Calculations on the (11-20) surface of NiHg2CdPb2 in R-3m (9.3 Å film) with MACE-MPA-0 (machine-learned potential) yield an E_surf of 0.4 J/m^2.
With LDA, we obtain for the (110) surface of Li2ClF in P4/mmm (11.8 Å film) an E_surf of 0.0 J/m^2.
Calculations on a (010)-oriented surface of Al4TaTi in Amm2, No. 38 (7.7 Å thick) with LDA yield an E_surf of 2.0 J/m^2.
Calculations on a (10-10)-oriented surface of breithauptite (NiSb) (13.8 Å thick) with PBE yield an E_surf of 0.8 J/m^2.
With PBE, we obtain for a (110)-oriented surface of ordered Hf0.5Zr0.5N in P4/mmm, No. 123 (6.9 Å thick) an E_surf of 1.4 J/m^2.
Calculations on the (100) surface of ZrTiO4 in C2/m (5.1 Å film) with rigid-ion Morse (force field) yield an E_surf of 1.6 J/m^2.
Calculations on the (010) surface of V2HfTa2C5 in Imm2 (4.4 Å film) with MACE-MPA-0 (machine-learned potential) yield an E_surf of 1.9 J/m^2.
Calculations on a (100)-oriented surface of α-TiO (5.3 Å thick) with r2SCAN (remark: doubtful: it includes the strain energy of another functional's geometry) yield an E_surf of 2.5 J/m^2.
With r2SCAN, we obtain for a (110)-oriented surface of chalcopyrite GaCuTe2 in I-42d, No. 122 (6.4 Å thick) an E_surf of 0.4 J/m^2.
Calculations on a (001)-oriented surface of alpha-MoGe2 (8.5 Å thick) with PET-MAD-S 1.6 (machine-learned potential) yield an E_surf of 2.5 J/m^2.
With PBEsol, we obtain for a (100)-oriented surface of PdAg2O2 in Immm, No. 71 (10.7 Å thick) (remark: doubtful: it includes the strain energy of another functional's geometry) an E_surf of 1.3 J/m^2.
With SevenNet-l3i5 (machine-learned potential), we obtain for the (0001) surface of RuCo2 in P-3m1 (12.2 Å film) (remark: not the ground state) an E_surf of 3.7 J/m^2.
Calculations on a (010)-oriented surface of Sn8CuAu in C222, No. 21 (17.7 Å thick) with PBE yield an E_surf of 0.3 J/m^2.
With r2SCAN+rVV10, we obtain for the (11-20) surface of InAlPAs in R3m (8.1 Å film) (remark: doubtful: it includes the strain energy of another functional's geometry) an E_surf of 0.8 J/m^2.
Calculations on a (001)-oriented surface of rock-salt ZnO (10.7 Å thick) with LDA (VWN) (remark: doubtful: it includes the strain energy of another functional's geometry) yield an E_surf of 1.0 J/m^2.
With PBE, we obtain for a (10-10)-oriented surface of Ta2HfC3 in P-3m1, No. 164 (5.5 Å thick) an E_surf of 3.7 J/m^2.
With PBE, we obtain for a (100)-oriented surface of ordered In0.5Ga0.5Se0.5Te0.5 in C2, No. 5 (8.4 Å thick) an E_surf of 0.1 J/m^2.
With PBEsol, we obtain for a (001)-oriented surface of PtS2 in Pnnm, No. 58 (9.2 Å thick) an E_surf of 0.6 J/m^2.
With PBEsol, we obtain for a (100)-oriented surface of Cs2FI in P4/mbm, No. 127 (13.1 Å thick) an E_surf of 0.1 J/m^2.
Calculations on a (101)-oriented surface of Fe2B in I4/mcm, No. 140 (4.8 Å thick) with r2SCAN (remark: doubtful: it includes the strain energy of another functional's geometry) yield an E_surf of 2.6 J/m^2.
Calculations on a (010)-oriented surface of Co2Fe2Mn in Imm2, No. 44 (6.9 Å thick) with r2SCAN (remark: doubtful: it includes the strain energy of another functional's geometry) yield an E_surf of 1.8 J/m^2.
With SevenNet-0 (machine-learned potential), we obtain for a (100)-oriented surface of monoclinic CoGe in C2/m, No. 12 (11.4 Å thick) an E_surf of 1.5 J/m^2.
With PBE, we obtain for the (11-20) surface of In2PAs in R3m (6.4 Å film) an E_surf of 0.5 J/m^2.
Calculations on a (100)-oriented surface of SnNi2LaSi in I4mm, No. 107 (6.4 Å thick) with PBEsol (remark: doubtful: it includes the strain energy of another functional's geometry) yield an E_surf of 1.6 J/m^2.
Calculations on a (11-20)-oriented surface of MoZrN2 in P-6m2, No. 187 (7.5 Å thick) with MACE-MPA-0 (machine-learned potential) yield an E_surf of 1.3 J/m^2.
With LDA, we obtain for the (001) surface of W3GeSi5 in C2 (13.3 Å film) (remark: doubtful: it includes the strain energy of another functional's geometry) an E_surf of 2.3 J/m^2.
Calculations on a (11-20)-oriented surface of 2H-AlN (4.7 Å thick) with r2SCAN+D4 yield an E_surf of 2.8 J/m^2.
Calculations on a (001)-oriented surface of rock-salt KF (13.6 Å thick) with PBE yield an E_surf of 0.2 J/m^2.
Calculations on a (11-20)-oriented surface of BaSi2 in P6/mmm, No. 191 (6.1 Å thick) with PBE (remark: doubtful: it includes the strain energy of another functional's geometry) yield an E_surf of 0.4 J/m^2.
With MACE-MPA-0 (machine-learned potential), we obtain for a (11-20)-oriented surface of Si2CGe in R3m, No. 160 (3.4 Å thick) an E_surf of 0.7 J/m^2.
With revPBE, we obtain for a (010)-oriented surface of ordered NiGe0.5Si0.5 in Pmc21, No. 26 (11.3 Å thick) (remark: doubtful: it includes the strain energy of another functional's geometry) an E_surf of 1.9 J/m^2.
Calculations on a (100)-oriented surface of WHfO4 in Pmn21, No. 31 (9.1 Å thick) with r2SCAN (remark: doubtful: the cells may differ in a second way, such as a distortion that only some of them made, so their differences needn't come from the stated change) yield an E_surf of 1.1 J/m^2.